[RPBE//rev-vdW-DF2] reaction Co(tmeda)Cl2* → Co(CH3N(CH2)CH2CH2N(CH3)CH3)Cl2* + H* on Si-terminated CoSi2(111) precovered with 2.7 N(CH3)2 per nm², 1.49 nm² cell, tmeda: tetramethylethylenediamine (remark: further bonds break past the saddle): energy of the activated complex relative to the reactant in the gas phase = 3.18 eV
[transition-state theory on rev-vdW-DF2//r2SCAN+rVV10] hydroxylated α-Al2O3(0001) with 15.3 bridging OH/nm², reaction O-H* + (O)2Al(OiPr)* → (O)3Al* + iPrOH (later ligand exchange; following O-H* + AlMe2(OiPr) → O-AlMe(OiPr)* + CH4 and then O-H* + O-AlMe(OiPr)* → (O)2Al(OiPr)* + CH4; the grafted Al is bonded to two O and one OH of the surface), cell cross-section 1.37 nm² parallel to the surface (remark: r2SCAN+rVV10 missed its lab check on barriers; the products lie above the transition state): log10 k (k in s⁻¹) at 100 °C = 5.1, log10 k (k in s⁻¹) at 200 °C = 6.7, log10 k (k in s⁻¹) at 300 °C = 7.8, log10 k (k in s⁻¹) at 400 °C = 8.6